Computed values

SrCa2Cu9 (space group C2/m), Ag substituting for Cu (site 2 of 3), 1 in 27 by r2SCAN => density of states within about 0.4 eV of the Fermi energy 0.413 states/eV per atom
Pd<sub>5</sub>HgAs (space group No. 123) by r2SCAN+rVV10 => density of states within about 0.4 eV of the Fermi energy 0.393 states/eV per atom
Al<sub>4</sub>Zr<sub>2</sub>C<sub>5</sub> (space group No. 166), platinum substituting for aluminum (Pt<sub>Al</sub>) (site 2 of 2), 25% Pt by HSE12s => density of states within about 0.4 eV of the Fermi energy 0.104 states/eV per atom
CsRb2OsO4 (space group I-4m2), Ru substituting for Os, 1 in 4 by PBEsol => density of states within about 0.4 eV of the Fermi energy 0.465 states/eV per atom, spin polarization P close to the Fermi level 58.86 %, total spin magnetic moment of the cell 4 Bohr magnetons, largest local spin magnetic moment μ<sub>spin</sub> 0.775 Bohr magnetons